At the DFT (LDA) level, a neutral C interstitial in 4H-SiC [P63mc] (72-atom cell) (remark: doubtful: the moment doesn't fit the electron count, so bands are partly filled on this k-mesh) shows a computed widest gap near the Fermi level of 1.177 eV and a computed gap between filled and empty levels of 0.000 eV. In the lab, undoped SiC (4H, P63mc) shows a band gap of 3.26 eV (below 5 K).

At the HSE06@PBE level, a two-dimensional structure of Bi3SbSe6 shows a computed widest gap near the Fermi level of 1.218 eV and a computed gap between filled and empty levels of 1.218 eV.